Simulation summary

compound, space group, system, theory, remark, result
LiNbO3-type magnesium metastannate, -, -, r²SCAN, -, rms displacement of Mg along c at 298 K 0.073 Å; rms thermal displacement of Mg atoms normal to the c axis at 298 K 0.068 Å; rms displacement of Sn along c at 298 K 0.054 Å; rms thermal displacement of Sn atoms normal to the c axis at 298 K 0.053 Å; rms displacement of O along c at 298 K 0.072 Å; rms thermal displacement of O atoms normal to the c axis at 298 K 0.067 Å
Ba(BF4)2, C2/m, holes, r2SCAN + spin-orbit coupling, "The holes are so heavy that they may hop rather than move in bands, which the calculation assumes", peak τ-scaled power factor σS²/τ at room temperature 6.5 ×10¹⁰ W/(m K² s); peak τ-scaled power factor σS²/τ at 600 K 7.8 ×10¹⁰ W/(m K² s); peak τ-scaled power factor σS²/τ at 900 K 8.8 ×10¹⁰ W/(m K² s)
Pt2Si, P-62m, holes, HSE06 + spin-orbit coupling, -, "Seebeck coefficient (1e+18 cm⁻³ doping, 600 K) 15 μV/K; Seebeck coefficient (1e+19 cm⁻³ doping, 600 K) 15 μV/K; Seebeck coefficient (1e+20 cm⁻³ doping, 600 K) 15 μV/K; Seebeck coefficient (1e+21 cm⁻³ doping, 600 K) 14 μV/K"
orthorhombic lanthanum disulfide, -, 300 K, r²SCAN, -, a-axis lattice thermal conductivity 3.0 W/(m·K); b-axis lattice thermal conductivity 2.6 W/(m·K); lattice thermal conductivity along the c axis 3.0 W/(m·K)
BiSc₃B₄O₁₂, R32, -, r²SCAN, signs depend on the cell's orientation, second harmonic generation (SHG) coefficient d11 4.90 pm/V
CAs2O5, P1, -, r2SCAN+rVV10 and r2SCAN, signs depend on the cell's orientation, "piezoelectric polarisation per unit strain, e31 -0.10 C m⁻²; piezoelectric polarisation per unit strain, e32 -0.03 C m⁻²; piezoelectric polarisation per unit strain, e33 -0.04 C m⁻²; piezoelectric polarisation per unit strain, e34 0.29 C m⁻²; piezoelectric polarisation per unit strain, e35 -0.34 C m⁻²; piezoelectric polarisation per unit strain, e36 -0.01 C m⁻²"
half-Heusler NiTbSb, F4̄3m, valence-band holes, r2SCAN + spin-orbit coupling, "The undoped crystal's own electrons and holes change the coefficient by 10 μV/K or more up to 10¹⁹ per cm³ at 600 K and up to 10²⁰ at 900 K, and the second set's often at heavier doping and lower temperature too. Those values hang on the gap, and on giving electrons and holes the same relaxation time. In the DFT code and without spin-orbit coupling, HSE06 gives these bands a gap of 0.47 eV", "Seebeck coefficient (1e+18 cm⁻³ doping, 300 K) 479 μV/K; Seebeck coefficient (1e+19 cm⁻³ doping, 300 K) 286 μV/K; Seebeck coefficient (1e+20 cm⁻³ doping, 300 K) 122 μV/K; Seebeck coefficient (1e+21 cm⁻³ doping, 300 K) 34 μV/K"
TmTlS₂, R3̄m, -, HSE06, -, electronic contribution to the dielectric constant 6.46; index of refraction 2.54; optical anisotropy Δn 0.142; electronic zero-frequency reflectivity R(0) 0.190; electronic polarizability αe 15.3 Å³ per formula unit
Ru₂O₅, C2/m, -, r²SCAN, -, "rms displacement of Ru along the a axis at 298 K 0.067 Å; RMS atomic displacement (Ru, b axis, 298 K) 0.059 Å; rms displacement of Ru along c at 298 K 0.059 Å; rms displacement of O along the a axis at 298 K 0.085 Å; RMS atomic displacement (O, b axis, 298 K) 0.085 Å; rms displacement of O along c at 298 K 0.083 Å"
ordered Sr₀.₈Ca₀.₂Te, I4/mmm, valence-band holes, r2SCAN + spin-orbit coupling, -, peak τ-scaled power factor σS²/τ at room temperature 5.1 ×10¹⁰ W/(m K² s); peak τ-scaled power factor σS²/τ at 600 K 12 ×10¹⁰ W/(m K² s); peak τ-scaled power factor σS²/τ at 900 K 20 ×10¹⁰ W/(m K² s)
ordered CdSe₀.₂S₀.₈, R3m, valence-band holes, r2SCAN + spin-orbit coupling, -, "Seebeck coefficient (1e+18 cm⁻³ doping, 300 K) 434 μV/K; Seebeck coefficient (1e+19 cm⁻³ doping, 300 K) 237 μV/K; Seebeck coefficient (1e+20 cm⁻³ doping, 300 K) 74 μV/K; Seebeck coefficient (1e+21 cm⁻³ doping, 300 K) 26 μV/K"
ThCu₂Ba₂S₅, C2/m, valence-band holes, HSE06 + spin-orbit coupling, -, "Seebeck coefficient (1e+18 cm⁻³ doping, 600 K) 701 μV/K; Seebeck coefficient (1e+19 cm⁻³ doping, 600 K) 503 μV/K; Seebeck coefficient (1e+20 cm⁻³ doping, 600 K) 308 μV/K; Seebeck coefficient (1e+21 cm⁻³ doping, 600 K) 127 μV/K"
Fe3B7O13Cl, R3c, at 600 K, r2SCAN+U, -, frequency below which phonons contribute 50% of κL in 100 nm grains 84 cm⁻¹; frequency below which phonons contribute 90% of κL in 100 nm grains 445 cm⁻¹
BaTaO₂N (barium tantalum oxynitride), P4/mmm, valence-band holes, r2SCAN + spin-orbit coupling, "The undoped crystal's own electrons and holes change the coefficient by 10 μV/K or more up to 10¹⁹ per cm³ at 900 K, and the second set's often at heavier doping and lower temperature too. Those values hang on the gap, and on giving electrons and holes the same relaxation time. r2SCAN usually makes a gap too narrow. HSE06 gives these bands a gap of 1.43 eV", "Seebeck coefficient (1e+18 cm⁻³ doping, 300 K) 420 μV/K; Seebeck coefficient (1e+19 cm⁻³ doping, 300 K) 232 μV/K; Seebeck coefficient (1e+20 cm⁻³ doping, 300 K) 105 μV/K; Seebeck coefficient (1e+21 cm⁻³ doping, 300 K) 71 μV/K"
LaGeSbO6, P312, -, HSE06, -, electronic contribution to the dielectric constant 3.52; index of refraction 1.88; optical anisotropy Δn 0.061; electronic zero-frequency reflectivity R(0) 0.093; electronic polarizability αe 13.0 Å³ per formula unit
NbSnScO₆, P4₂nm, valence-band holes, HSE06 + spin-orbit coupling, -, "Seebeck coefficient (1e+18 cm⁻³ doping, 600 K) 658 μV/K; Seebeck coefficient (1e+19 cm⁻³ doping, 600 K) 460 μV/K; Seebeck coefficient (1e+20 cm⁻³ doping, 600 K) 265 μV/K; Seebeck coefficient (1e+21 cm⁻³ doping, 600 K) 97 μV/K"
CuTe2Br, P21/c, electrons, r2SCAN + spin-orbit coupling, "The undoped crystal's own electrons and holes change the coefficient by 10 μV/K or more up to 10¹⁸ per cm³ at 600 K and up to 10¹⁹ at 900 K, and the second set's often at heavier doping and lower temperature too. Those values hang on the gap, and on giving electrons and holes the same relaxation time. r2SCAN usually makes a gap too narrow. HSE06 gives these bands a gap of 1.25 eV", "Seebeck coefficient (1e+18 cm⁻³ doping, 300 K) -465 μV/K; Seebeck coefficient (1e+19 cm⁻³ doping, 300 K) -274 μV/K; Seebeck coefficient (1e+20 cm⁻³ doping, 300 K) -129 μV/K; Seebeck coefficient (1e+21 cm⁻³ doping, 300 K) -49 μV/K"
AgS₂, C2/m, 600 K, r2SCAN+rVV10, -, 100 × F_cubic/F_harmonic at classical thermal displacements 29; % of heat-carrying phonon scattering from 4ph processes 31; percent of lattice heat conduction due to interband phonon tunneling 10
MgSrBaAsP, Cmc2₁, -, r2SCAN and r2SCAN+rVV10, signs depend on the cell's orientation, ionic Pockels coefficient r33 2.17 pm/V; ionic Pockels coefficient r13 -1.22 pm/V; ionic Pockels coefficient r42 -1.42 pm/V; ionic Pockels coefficient r51 -0.69 pm/V; ionic Pockels coefficient r23 -0.91 pm/V
K₃SbSe₄ (potassium tetraselenoantimonate), R3c, -, r2SCAN+rVV10 and r2SCAN, -, elastic stiffness C11 22.2 GPa; elastic stiffness C12 13.4 GPa; elastic stiffness C13 14.5 GPa; elastic stiffness C33 29.2 GPa; elastic stiffness C44 10.0 GPa; elastic stiffness C14 3.3 GPa
BaAu2, P6/mmm, holes, r2SCAN + spin-orbit coupling, "The undoped crystal's own electrons and holes change the coefficient by 10 μV/K or more up to 10²¹ per cm³ at 300 K, up to 10²¹ at 600 K and up to 10²¹ at 900 K, and the second set's often at heavier doping and lower temperature too. Those values, of which some even have their sign reversed, hang on the overlap, and on giving electrons and holes the same relaxation time. r2SCAN can close a real gap. HSE06 gives these bands no gap", "Seebeck coefficient (1e+18 cm⁻³ doping, 600 K) -13 μV/K; Seebeck coefficient (1e+19 cm⁻³ doping, 600 K) -13 μV/K; Seebeck coefficient (1e+20 cm⁻³ doping, 600 K) -13 μV/K; Seebeck coefficient (1e+21 cm⁻³ doping, 600 K) -12 μV/K"
Al₅C₃N, P6₃mc, -, r2SCAN + spin-orbit coupling, "The undoped crystal's own electrons and holes change the coefficient by 10 μV/K or more up to 10¹⁸ per cm³ at 900 K, and the second set's often at heavier doping and lower temperature too. Those values hang on the gap, and on giving electrons and holes the same relaxation time. r2SCAN usually makes a gap too narrow. HSE06 gives these bands a gap of 1.62 eV", ni(600 K) 2.7e+15 cm^-3; ni(900 K) 1.9e+17 cm^-3
Be₃N₂ (beryllium nitride), Ia3̄, valence-band holes, r2SCAN + spin-orbit coupling, -, "Seebeck coefficient (1e+18 cm⁻³ doping, 600 K) 735 μV/K; Seebeck coefficient (1e+19 cm⁻³ doping, 600 K) 537 μV/K; Seebeck coefficient (1e+20 cm⁻³ doping, 600 K) 340 μV/K; Seebeck coefficient (1e+21 cm⁻³ doping, 600 K) 154 μV/K"
Ru₂Ba₅O₁₀, P6₃/mmc, -, r²SCAN, has imaginary modes, largest imaginary phonon frequency -112 cm⁻¹; ω_max 736 cm⁻¹